1. the Wulff shape of antipolar orthorhombic (Pbca) ZrO2, long axis a, bare, built from the faces (001), (010), (011), (100), (201), (210), (211): r2SCAN+rVV10 (remark: not checked against measurements) area share of the (211) faces 89 %, area share of the (100) faces 3 %, area share of the (001) faces 3 %, area share of the (010) faces 4 %, area share of the (011) faces 0.0 %, area share of the (201) faces 2 %
2. monoclinic P21/c ZrO2 with 6.25% cation-site Gd doping and 1.56% of O sites vacant for charge compensation, Zr30Gd2O63 SQS supercell, one configuration, matched to the polar phase's (001) plane at +1% biaxial strain, own lowest-energy orientation: PBEsol (remark: not checked against measurements) energy relative to the polar orthorhombic Pca2_1 film -40.0 meV per formula unit
3. a-SiO2 functionalized with OH at 4.1 groups/nm², Si atom (in a molecule with no bond to the surface; bonded to 3 Cl and Si; one of 2 alike) of intact adsorbed Si2Cl6, coverage 0.69 × 10¹⁴ cm⁻²: r2SCAN ΔSCF on r2SCAN+rVV10 geometries (remark: its lab check passed, but had no case like this; one small patch, and a learned potential made the glass; the surface is metastable, as it has a lower form) BE(Si 2p3/2) relative to E_vac of the surface prior to adsorption (single-line experimental calibration) 108.63 eV, XPS chemical shift of Si 2p3/2 from the substrate component -0.23 eV, initial-state contribution to the Si 2p3/2 core-level shift relative to the substrate peak 0.57 eV, screening component of the substrate-referenced silicon 2p3/2 binding-energy shift -0.80 eV
4. wet-chemical scission of the hafnium silicate model compound Hf(OH)3–OSi(OH)3 at its Hf–O linkage by HF combined with H3O⁺ in aqueous medium, route starting with metal binding of the new group, in 1 M pre-associated etchant with 3 extra explicit solvent waters: ωB97M-V/C-PCM//B3LYP-D4 (remark: this method missed its lab check; the change with temperature is unreliable; the metal has fewer neighbors than in many solids, so may react far more easily than its film; the metal may hold too few waters; ωB97M-V's barriers on metals are below measured ones; forms with a further bridge, which can be much lower, were left out) base-10 logarithm of the per-bond Eyring rate in s⁻¹ at 80 °C and a pre-associated etchant concentration of 1 mol L⁻¹ 1.2
5. sapphire (Al2O3), vacancy–Si complex (Va_Al–Si_Al), charge 0, spin 1, about C1 symmetry, nucleus: O with 3 Al at 1.77 to 1.85 Å, 3.11 Å from the atom with the most spin: r2SCAN on HSE06 geometries spin density integrated over the atom's Voronoi cell 0.126 electrons
6. non-crystalline HfO2 layer over a non-crystalline InGaZnO4 underlayer, mean line of the regular In atoms inside the amorphous InGaZnO4 in a stack: PBEsol ΔSCF on HSE06 geometries (remark: one small model of the interface) In 3d core-level shift vs. InCl3 gas (solid BE from the a-InGaZnO4 VBM, gas BE from the vacuum level) -10.25 eV
7. clean GaAs(110) slab, O atom (bonded to H and C) of intact adsorbed acetic acid, coverage 0.74 × 10¹⁴ cm⁻²: r2SCAN ΔSCF on r2SCAN+rVV10 geometries (remark: not checked against measurements) initial-state part of the O 1s shift (relative to O bonded to H and C in gaseous AcOH) 1.25 eV
8. polar orthorhombic (Pca21) Hf0.5Zr0.5O2 with Al on 6.25% of the cation sites and compensating vacancies on 1.56% of the O sites, stress-free, one quasi-random Hf15Zr15Al2O63 cell, uniform polarization reversal with oxygen crossing the cation planes, through Pbcm: r2SCAN+rVV10 (remark: this method missed its lab check; real films switch at far lower fields) forward-switching intrinsic Ec, from the steepest gradient of the energy–polarization path 17.6 MV/cm, theoretical intrinsic coercivity from the steepest slope of the polarization-reversal path, backward 14.8 MV/cm
9. OH-terminated a-WO3 (4.1 OH/nm²) as a model for tungsten native oxide, reaction [C5H13O2Si]* + Ru(tmm)(CO)3 → [C5H13O2Si]Ru(tmm)(CO)2* + CO (Ru(tmm)(CO)3 = tricarbonyl(trimethylenemethane)ruthenium) at a full inhibitor layer of trimethoxy(propyl)silane (bound by Si(nPr)(OMe)3 + H* → SiC5H13O2* + CH4O; 2.0 per nm²), less one molecule per cell,, cell footprint 1.46 nm², gas pressure set to 10 Pa: transition-state theory on r2SCAN+rVV10 (remark: not checked against measurements; an unconfirmed saddle; one patch of a glass that a learned potential made; with estimated vibrations) log10 of the attempt frequency for reaction from the adsorbed state in s⁻¹ at 250 °C 12.7, log k (base 10, k in s⁻¹) for the surface reaction from the adsorbed state at 250 °C -6.6
10. NiAl [Pm-3m], uniaxial tension along [100] superimposed on a constant hydrostatic pressure of 4 GPa, other stress components relaxed, stress and strain relative to the hydrostatic state: PBEsol (remark: past the first instability in r2SCAN) true stress in tension at 55% strain 46.1 GPa, true stress in tension at 57.5% strain 46.7 GPa, true stress in tension at 60% strain 46.9 GPa, true stress in tension at 62.5% strain 46.8 GPa, true stress in tension at 65% strain 46.5 GPa, true stress in tension at 67.5% strain 45.8 GPa
11. clean AlAs(110), band of the rock of CH3 bonded to C (mixed with the C-C stretch of CH3 bonded to C; the 3rd highest in wavenumber of 3 such; 3 modes per cell) at the reacting site after the step AsH2C(CH3)3(g) → AsHC(CH3)3* + H* (at two bonded surface atoms (bare Al and bare As)), simulation cell of 1.4 nm²: rev-vdW-DF2 (remark: not checked against measurements; the product may have lower forms) IR intensity per cell with the field normal to the surface 0.5 km/mol
12. surface reaction MoH2(ads) + H(ads) → MoH(ads) + H2(ads) on Mo(321): harmonic transition-state theory on rev-vdW-DF2 (remark: this method missed its lab check on barriers; only an estimate, as no saddle converged) 200 °C forward rate constant per site at unit coverages, log10(k/s⁻¹) 2.1, 300 °C forward rate constant per site at unit coverages, log10(k/s⁻¹) 4.3, 400 °C forward rate constant per site at unit coverages, log10(k/s⁻¹) 5.8, log10 of the reverse rate constant in s⁻¹ at 300 °C, per site at unit coverages 12.4
13. Si-N bond-breaking step in wet etching of SiCN (modeled by the Si(CH2SiH3)(OH)2-NHSiH3 cluster) by liquid water, neat H₂O, direct path not via an adduct, 3 added explicit H₂O: PBE0-D3(BJ)/SMD//B3LYP-D4 (remark: this method missed its lab check; the change with temperature is unreliable; ωB97M-V's Si-N barriers are far below those from measured etch rates) log10 of the Eyring rate constant per bond (s⁻¹) in pure water at 80 °C -2.3, log10 of the Eyring rate constant per bond (s⁻¹) in pure water at 160 °C -1.2
14. amorphous HfO2 with 6.7 OH per 100 Å² of surface, H2O adsorbed on a full inhibitor layer of (diethylamino)trimethylsilane (bound by SiMe3(NEt2) + H* → SiC3H9* + C4H11N; 2.5 per nm²), cell footprint 1.19 nm², gas pressure set to 10 Pa: transition-state theory on r2SCAN+rVV10 (remark: this method missed its lab check on layers' densities and losses; one patch of a glass that a learned potential made) log10 of the equilibrium fractional coverage of the molecular (non-dissociated) precursor state at 250 °C, ignoring its reactions -4.4
15. the aqueous cleavage of the Ge-Si bond of Ge(SiH3)(OH)2-SiH3 (a cluster model of SiGe) by water (helped by ethylenediamine), 3 further explicit waters, etchant at 1 mol/L, associative path: ωB97M-V/C-PCM//B3LYP-D4 (remark: this method missed its lab check; the change with temperature is unreliable; ωB97M-V's barriers for Ge and SiGe are far above those from measured etch rates) base-10 logarithm of the per-bond Eyring rate in s⁻¹ at 80 °C and an etchant concentration of 1 mol L⁻¹ -2.3
16. Al3Nb [I4/mmm], vacancies created by randomly removing Al atoms, D0₂₂ structure, 12.0 defects per 100 lattice sites, i.e. 16% of the Al sublattice: r2SCAN on PBEsol geometries (remark: the lattice partly rebuilt itself on relaxing; a cell changed shape, which a film might not allow; not fully relaxed) approximate Al share of the projected DOS at the Fermi level 10 %, approximate Nb share of the projected DOS at the Fermi level 90 %
17. a-InZnO (In:Zn = 5:1), O atom (bonded to 2 In and 1 Zn; to 3 In and 1 Zn without the defect; 3.38 Å from the defect) at an O vacancy (charge 0; the missing O was bonded to 4 In; nearest metals In at 2.0 Å, In at 2.1 Å, In at 2.3 Å, In at 2.4 Å and In at 3.5 Å): HSE06 on r2SCAN geometries (remark: such values missed their lab check; a learned potential made the glass; it may ionize in a larger cell) C_Q (e²qQ/h) of ¹⁷O 4.19 MHz
18. amorphous In-Ga oxide (In:Ga = 1:5), O atom (of a hydroxyl; neighbours Ga at 1.90 Å (which has 4 O), Ga at 1.93 Å (5 O); H at 0.997 Å; 1.0 Å from the defect) at an O vacancy holding two H (charge +2; as one H on metal and a hydroxyl; the missing O was bonded to 1 In and 3 Ga; nearest metals Ga at 1.9 Å, Ga at 2.2 Å, Ga at 2.3 Å, In at 2.5 Å and Ga at 3.6 Å): HSE06 on r2SCAN geometries (remark: such values missed their lab check; a learned potential made the glass) C_Q (e²qQ/h) of ¹⁷O 7.05 MHz, ηQ 0.47
19. bulk HfF4 [C2/c], etch reaction HfF4(s) + 3 HNMe2(g) → HfF(NMe2)3(g) + 3 HF(g): r2SCAN+rVV10 overall reaction energy, normalized per atom removed 6.17 eV
20. CCHCHCHCO/Co(0001): rev-vdW-DF2 closest C(ads)–Co(surf) contact 1.84 Å, closest O(ads)–Co(surf) contact 2.11 Å, longest carbon-carbon bond length in the adsorbate 1.45 Å, C-H bond length of the adsorbed species 1.09 Å, C-O bond length of the adsorbed species 1.32 Å
21. Cu on Ti's site in amorphous Ti47N33O20, mean over sites: RPBE on r2SCAN geometries (remark: not checked against measurements; a learned potential made the glass; only 1 site gave a value; sites were chosen for an easy hop of the host's atom) migration barrier into a neighboring Ti vacancy 0.48 eV, Ea(vacancy hop) − Ea(Ti self-hop), from barrier difference minus vacancy binding -0.38 eV
22. (111)-oriented CdF2 surface, reaction Cd* + 2 F* + Hhfac(g) → Cd vacancy + CdF(hfac)(g) + HF(g) at a top Cd atom (originally bonded to 7 F), cell area 1.50 nm²: rev-vdW-DF2//r2SCAN+rVV10 (remark: r2SCAN+rVV10 missed its lab check on which materials etch) overall reaction energy, normalized per atom removed 3.48 eV
23. aqueous [VCl(OH)2(H2O)3] complex, oct., spin mult. 3: B3LYP-D4/C-PCM with no outer waters distance from the most positive H to its bonded O atom 0.971 Å, E_ZPE 264.3 kJ/mol, CN_V 6
24. clean Pt(111) surface, one impact of a neutral 6.8 eV Xe atom, target at 0 K, bombarded at 30° to the normal, line of incidence 1.91 and 0.58 Å from two Pt atoms in the top surface plane, depth zero at the highest host atom, negative on the vacuum side: r2SCAN molecular dynamics (remark: one trajectory, not a mean) distance between the projectile and the closest atom at time 161.7 fs 2.83 Å, distance between the projectile and the closest atom at time 197.7 fs 3.38 Å, distance between the projectile and the closest atom at time 233.7 fs 3.81 Å, distance between the projectile and the closest atom at time 269.7 fs 4.27 Å, distance between the projectile and the closest atom at time 305.7 fs 4.76 Å